Task: estimate the PET-OMAD-S (machine-learned potential) result for cubic GaIn4CuS8 (F-43m) (-1% (111) biaxial strain).
Answer: average volume per atom 21 A^3/atom

Task: estimate the MACE-MPA-0 (machine-learned potential) result for BiAlSe3 (R3c).
Answer: elastic constant C44 12.11 GPa, VRH Poisson's ratio 0.368, longitudinal wave velocity of the polycrystalline aggregate 3.193 km/s, polycrystalline shear wave velocity 1.461 km/s and Debye temperature from elastic wave velocities 166.2 K

Task: estimate the GW (G₀W₀@PBEsol) result for rhombohedral Tl3SbS3 (R3m) (shear strain of +4.5% between the [0001] and [1-100] directions).
Answer: theoretical smallest direct gap 1.678 eV

Q: What does PBE+D3(BJ) give for Cd4S2SeTe (Pm)?
A: The Hill-averaged shear modulus G_H is 13.37 GPa, the Young's modulus E in the Hill approximation is 36.85 GPa, the VRH Poisson's ratio is 0.378, the longitudinal wave velocity of the polycrystalline aggregate is 3.594 km/s and the polycrystalline shear wave velocity is 1.592 km/s.